First-principles data

Task: estimate the r²SCAN+rVV10 result for FPdSe in P4_2/mmc.
Answer: formation energy per atom -0.88 eV per atom

Q: What does r²SCAN+rVV10 give for SSc2Se2 in Immm?
A: The formation energy per atom is -2.02 eV per atom.

Q: What does r²SCAN+rVV10 give for Li2PdI6 in C2/m?
A: The formation energy per atom is -0.61 eV per atom.

Q: What does rev-vdW-DF2 give for As4Sb in R-3m?
A: The formation energy per atom is 0.10 eV per atom.

Task: estimate the DFT-HSE06 result for BaGaHSi in P3m1.
Answer: formation energy per atom -0.48 eV per atom

Task: estimate the DFT-r2SCAN result for AgS2V in P-6m2.
Answer: formation energy per atom -0.81 eV per atom

Q: What does r²SCAN+D4 give for AsMoSeTe in P-3m1?
A: The formation energy per atom is -0.37 eV per atom.

Task: estimate the DFT-r2SCAN result for Al7Si2N9 in Pnma.
Answer: formation energy per atom -1.45 eV per atom

Q: What does DFT-r2SCAN give for InNaO2Ti2 in P-6m2?
A: The formation energy per atom is -1.81 eV per atom.

Task: estimate the DFT-r2SCAN result for N2PRb in I-42d.
Answer: formation energy per atom -0.63 eV per atom

Task: estimate the r²SCAN+rVV10 result for AlBa2F2Ge in P6_3/mmc.
Answer: formation energy per atom -2.32 eV per atom

Q: What does r²SCAN+rVV10 give for BCaNaS3 in P-6?
A: The formation energy per atom is -1.33 eV per atom.

Q: What does DFT-r2SCAN give for YbTl in Pm-3m?
A: The formation energy per atom is -0.54 eV per atom.

Q: What does DFT-r2SCAN give for ZrOS in R-3m?
A: The formation energy per atom is -2.74 eV per atom.

Task: estimate the r²SCAN+rVV10 result for BaBi2Pb2Sb2 in R-3m.
Answer: formation energy per atom -0.42 eV per atom

Task: estimate the DFT-r2SCAN result for Li2Mg4S5 in P-3m1.
Answer: formation energy per atom -1.61 eV per atom